{"formula": "AlBN2", "sg": "R3m", "xc": "GW (G₀W₀@HSE06)", "computed band gap [eV]": 5.18}
{"formula": "Bi2Sb2SeTe5", "sg": "Cm", "case": "applied [100]–[010] shear of +4.5%", "xc": "r²SCAN+D3(BJ)", "mean distance to the nearest neighbour [Å]": 3.001, "shortest distance from Te to its first shell of neighbours [Å]": 2.964, "longest distance from Te to its first shell of neighbours [Å]": 3.246}
{"formula": "Rh5Pd", "sg": "P-3m1", "xc": "DFT-PBEsol", "volume [Å³ per atom]": 13.7}
{"formula": "FePd2Ni5", "sg": "I4/mmm", "xc": "DFT-PBEsol", "volume [Å³ per atom]": 11.6}
{"formula": "Mg3Al2S5Se", "sg": "R3", "xc": "AK13", "computed band gap [eV]": 4.25}
{"formula": "NaMg2AlSeS3", "sg": "Cm", "case": "+2% biaxial strain in the (010) plane", "xc": "CAM-B3LYP", "computed band gap [eV]": 6.81}
{"formula": "CuVAl", "sg": "I4mm", "xc": "MACE-MPA-0 (machine-learned potential)", "remark": "without LO-TO splitting", "top optical phonon [cm⁻¹]": 316}
{"formula": "NaRhAs", "sg": "P2_13", "xc": "DFT-r2SCAN", "energy of formation [eV per atom]": -0.38}